Crystal & Symmetry & System & Functional & Remark & Surface energy [J/m2] \\
\hline
ordered YIn$_{0.2}$Al$_{0.8}$ (110) & P4/mmm & slab thickness = 7.6 Å & r2SCAN & - & 1.2 \\
TaTiSb (100) & I4/mmm & slab thickness = 8.0 Å & PET-MAD-S 1.6 (machine-learned potential) & - & 1.8 \\
SrCa5Se6 & C2/m & (010) surface, 12.6 Å film & PBEsol & - & 0.9 \\
RuRh3 & I4/mmm & (100) surface, 9.4 Å film & PBEsol & - & 3.0 \\
Zr$_{6}$CO$_{2}$ (10$\bar{1}$0) & P$\bar{3}$1m & slab thickness = 4.9 Å & HSE06 & doubtful: it includes the strain energy of another functional's geometry & 1.6 \\
Zn$_{2}$MgP$_{2}$ (11$\bar{2}$0) & P$\bar{3}$m1 & slab thickness = 5.9 Å & PBEsol & - & 0.9 \\
Nb5TiC6 & C2/m & (010) surface, 14.1 Å film & PBEsol & - & 3.5 \\
Ba4As2O & I4mm & (100) surface, 5.1 Å film & HSE06 & doubtful: it includes the strain energy of another functional's geometry & 0.3 \\
ScPtAgZn & F-43m & (110) surface, 6.8 Å film & r2SCAN+rVV10+SOC & - & 1.4 \\
AuZr$_{8}$ (100) & I4/mmm & slab thickness = 19.1 Å & HISS & doubtful: it includes the strain energy of another functional's geometry & 1.9 \\
EuNiSi2 & Cmcm & (001) surface, 8.0 Å film & HSE06 & not the ground state; doubtful: it includes the strain energy of another functional's geometry & 1.2 \\
MgCuP & P63mc & (11-20) surface, 11.8 Å film & SCAN+rVV10 & doubtful: it includes the strain energy of another functional's geometry & 1.0 \\
CoSc$_{4}$Sb (001) & C2/c & slab thickness = 12.6 Å & PET-OMat-S+D3(BJ) (machine-learned potential) & - & 1.6 \\
WCo5Al4 & P4/mmm & (101) surface, 10.9 Å film & SG4 & doubtful: it includes the strain energy of another functional's geometry & 3.2 \\
SnSSe (110) & F$\bar{4}$3m & slab thickness = 9.4 Å & r2SCAN & - & 0.5 \\
BeCdZnTe3 & P3m1 & (11-20) surface, 8.5 Å film & PBEsol & - & 0.3 \\